bare (0001)-oriented ruthenium surface, Cl atom (bonded to Si, and to Ru of the surface; one of 2 alike) of intact adsorbed SiMeCl3, coverage 0.99 × 10¹⁴ cm⁻² by r²SCAN+rVV10 (remark: at best metastable, as a reacted form is lower) => bond length Cl-Si 2.07 Å, bond length Cl-Ru (to the surface) 2.62 Å, height above the adsorbate-free surface's top heavy atom 2.6 Å
clean (001) face of HfO2 in the monoclinic phase, Cl atom (bonded to Si, and to Hf of the surface) of intact adsorbed SiMe3Cl, coverage 0.95 × 10¹⁴ cm⁻² by r²SCAN+rVV10 (remark: the surface is metastable, as it has a lower form; at best metastable, as a reacted form is lower; a bond of the surface opens) => bond length Cl-Si 2.19 Å, bond length Cl-Hf (to the surface) 2.62 Å, height above the adsorbate-free surface's top heavy atom 1.1 Å
(10-10)-oriented β-Si3N4 with surface concentrations of 4.5 × 10¹⁴ NH2/cm² and 4.5 × 10¹⁴ NH/cm², Cl atom (bonded to Si; one of 2 alike) of intact adsorbed SiH2Cl2, coverage 0.76 × 10¹⁴ cm⁻² by r²SCAN+rVV10 => bond length Cl-Si 2.25 Å, height above the adsorbate-free surface's top heavy atom 1.2 Å
bare 4H-SiC(11-20), Cl atom (bonded to Si of the surface) of reacted HCl (split into Cl (on Si) and H (on C)), coverage 0.93 per nm² by r²SCAN+rVV10 (remark: other products may be lower) => bond length Cl-Si (to the surface) 2.09 Å, height above the adsorbate-free surface's top heavy atom 1.8 Å
clean (111) surface of Cu2O, Cl atom (in Cl4Si2; bonded to Si, and to Cu of the surface) of reacted Si2Cl6 (split into Cl4Si2 (on Cu and O) and 2 × Cl (on Cu)), coverage 0.81 × 10¹⁴ cm⁻² by r²SCAN+rVV10 (remark: another termination may be more stable; the surface is metastable, as it has a lower form; other products may be lower) => bond length Cl-Si 2.14 Å, bond length Cl-Cu (to the surface) 2.23 Å, height above the adsorbate-free surface's top heavy atom 1.6 Å